Al₀.₆₇Sc₀.₃₃N (wurtzite), Zn content 8.33% and Ti content 8.33% of cation sites, zero stress, one Al₂₄Sc₁₆Ti₄Zn₄N₄₈ special quasirandom structure (SQS), single-domain; r2SCAN+rVV10 (remark: this method missed its lab check; uncertain, as one strain is very soft); piezoelectric constant d31 -14.2 pm/V; piezoelectric constant d15 -2.1 pm/V
polar orthorhombic ZrO₂ (space group Pca2_1) with compensating V_O on 3.12% of O sites and La on 12.5% of cation sites, the dopants filling adjacent cation planes normal to the b axis in turn, zero stress, Zr₂₈La₄O₆₂ supercell, single domain, axis 1 ∥ long axis, axis 3 ∥ P (fluorite reference); r2SCAN+rVV10 (remark: not checked against measurements; linear only in small strains); piezoelectric constant d31 4.6 pm/V; piezoelectric constant d32 -6.2 pm/V; piezoelectric constant d15 -8.8 pm/V; piezoelectric constant d24 7.0 pm/V
GaN (wurtzite), Ca content 16.7% and Si content 16.7% of cation sites, zero stress, one Ga₃₂Ca₈Si₈N₄₈ special quasirandom structure (SQS), single-domain; r²SCAN (remark: the same calculation in r2SCAN+rVV10 missed its lab check); piezoelectric constant d31 -1.9 pm/V; piezoelectric constant d15 -3.7 pm/V
Pca2_1 ZrO₂:(Gd,Ge) with 6.25% Gd and 3.12% Ge on the cation sublattice and 1.56% charge-compensating V_O on the O sublattice, stress-free, one Zr₂₉Gd₂GeO₆₃ SQS, monodomain, 1 = long axis, 3 = polarization direction with fluorite as the nonpolar reference; r²SCAN (remark: not checked against measurements); piezoelectric constant d31 -1.2 pm/V; piezoelectric constant d32 -3.4 pm/V; piezoelectric constant d15 2.0 pm/V; piezoelectric constant d24 14.1 pm/V
polar orthorhombic (Pca21) HfO2 with Sc on 18.8% of the cation sites and compensating vacancies on 4.69% of the O sites, stress-free, one quasi-random Hf26Sc6O61 cell, single domain, axis 1 the long one and 3 along the polarization as counted from fluorite; r2SCAN+rVV10 (remark: not checked against measurements; the polar phase is strongly distorted; a more distorted form of the stress-free polar phase is lower); piezoelectric constant d31 4.1 pm/V; piezoelectric constant d32 -2.6 pm/V; piezoelectric constant d15 2.2 pm/V; piezoelectric constant d24 12.0 pm/V
Ti-doped polar orthorhombic HfO₂ (Pca2₁) with Ti on 12.5% of cation sites, stress-free, one Hf₂₈Ti₄O₆₄ SQS, monodomain, 1 = long axis, 3 = polarization direction with fluorite as the nonpolar reference; LDA (remark: not checked against measurements); piezoelectric constant d31 -3.3 pm/V; piezoelectric constant d32 -2.0 pm/V; piezoelectric constant d15 -3.6 pm/V; piezoelectric constant d24 9.0 pm/V
GaN (wurtzite), Ca content 33.3% and Ta content 16.7% of cation sites, zero stress, one Ga₂₄Ca₁₆Ta₈N₄₈ special quasirandom structure (SQS), single-domain; HSE06 (remark: the same calculation in r2SCAN+rVV10 missed its lab check; uncertain, as one strain is very soft); piezoelectric constant d31 -2.2 pm/V; piezoelectric constant d15 -4.4 pm/V
wurtzite GaN with 20.8% B on the cation sublattice, zero stress, one Ga₃₈B₁₀N₄₈ special quasirandom structure (SQS), single-domain; PBEsol (remark: the same calculation in r2SCAN+rVV10 missed its lab check); piezoelectric constant d31 -1.0 pm/V; piezoelectric constant d15 -2.6 pm/V
wurtzite GaN with 12.5% B on the cation sublattice, zero stress, one Ga₄₂B₆N₄₈ special quasirandom structure (SQS), single-domain; r²SCAN (remark: the same calculation in r2SCAN+rVV10 missed its lab check); piezoelectric constant d31 -0.5 pm/V; piezoelectric constant d15 -1.6 pm/V
wurtzite Al₀.₆₇Sc₀.₃₃N alloyed with Be at 8.33% of the metal sites and O at 8.33% of the non-metal sites, zero stress, one Al₂₈Sc₁₆Be₄N₄₄O₄ special quasirandom structure (SQS), single-domain; HSE06 (remark: the same calculation in r2SCAN+rVV10 missed its lab check; uncertain, as one strain is very soft); piezoelectric constant d31 -7.7 pm/V; piezoelectric constant d15 -2.0 pm/V
polar orthorhombic ZrO₂ (space group Pca2_1) with compensating V_O on 3.12% of O sites and Y on 12.5% of cation sites, the dopants filling adjacent cation planes normal to the b axis in turn, zero stress, Zr₂₈Y₄O₆₂ supercell, single domain, axis 1 ∥ long axis, axis 3 ∥ P (fluorite reference); r2SCAN+rVV10 (remark: not checked against measurements; the polar phase is strongly distorted); piezoelectric constant d31 1.2 pm/V; piezoelectric constant d32 -2.9 pm/V; piezoelectric constant d15 1.3 pm/V; piezoelectric constant d24 13.3 pm/V
polar Pca2₁ Hf₀.₅Zr₀.₅O₂ containing Dy on 18.8% of cation sites together with compensating O-site vacancies on 4.69% of O sites, stress-free, one Hf₁₃Zr₁₃Dy₆O₆₁ SQS, monodomain, 1 = long axis, 3 = polarization direction with fluorite as the nonpolar reference; HSE06 (remark: not checked against measurements; the polar phase is strongly distorted; a more distorted form of the stress-free polar phase is lower; uncertain, as one strain is very soft); piezoelectric constant d31 0.9 pm/V; piezoelectric constant d32 -1.2 pm/V; piezoelectric constant d15 0.4 pm/V; piezoelectric constant d24 9.2 pm/V
orthorhombic Pca2₁ ZrO₂ with Si on 12.5% of cation sites, the dopants ordered in consecutive neighbouring cation planes perpendicular to the polar phase's a axis, zero stress, Zr₂₈Si₄O₆₄ supercell, single domain, axis 1 ∥ long axis, axis 3 ∥ P (fluorite reference); r²SCAN (remark: not checked against measurements); piezoelectric constant d31 -0.7 pm/V; piezoelectric constant d32 -3.1 pm/V; piezoelectric constant d15 -1.1 pm/V; piezoelectric constant d24 12.7 pm/V
wurtzite Al0.67Sc0.33N with Hf on 12.5% of the cation sites and compensating vacancies on 4.17% of the cation sites, stress-free, one quasi-random Al24Sc16Hf6N48 cell, single domain; LDA (remark: the same calculation in r2SCAN+rVV10 missed its lab check); piezoelectric constant d31 -33.5 pm/V; piezoelectric constant d15 -0.9 pm/V
Te-doped polar orthorhombic HfO₂ (Pca2₁) with Te on 12.5% of cation sites, stress-free, one Hf₂₈Te₄O₆₄ SQS, monodomain, 1 = long axis, 3 = polarization direction with fluorite as the nonpolar reference; LDA (remark: not checked against measurements); piezoelectric constant d31 -2.5 pm/V; piezoelectric constant d32 -1.5 pm/V; piezoelectric constant d15 -3.2 pm/V; piezoelectric constant d24 6.0 pm/V
Ti-doped polar orthorhombic ZrO₂ (Pca2₁) with Ti on 18.8% of cation sites, stress-free, one Zr₂₆Ti₆O₆₄ SQS, monodomain, 1 = long axis, 3 = polarization direction with fluorite as the nonpolar reference; HSE06 (remark: not checked against measurements; uncertain, as one strain is very soft); piezoelectric constant d31 -29.4 pm/V; piezoelectric constant d32 -1.4 pm/V; piezoelectric constant d15 -34.4 pm/V; piezoelectric constant d24 6.3 pm/V
wurtzite GaN with 33.3% Sb on the cation sublattice, zero stress, one Ga₃₂Sb₁₆N₄₈ special quasirandom structure (SQS), single-domain; r2SCAN+rVV10 (remark: this method missed its lab check); piezoelectric constant d31 1.1 pm/V; piezoelectric constant d15 -1.1 pm/V
polar Pca2₁ ZrO₂ containing Mg on 9.38% of cation sites together with compensating O-site vacancies on 4.69% of O sites, stress-free, one Zr₂₉Mg₃O₆₁ SQS, monodomain, 1 = long axis, 3 = polarization direction with fluorite as the nonpolar reference; LDA (remark: not checked against measurements; a more distorted form of the stress-free polar phase is lower); piezoelectric constant d31 15.3 pm/V; piezoelectric constant d32 -7.1 pm/V; piezoelectric constant d15 5.4 pm/V; piezoelectric constant d24 27.0 pm/V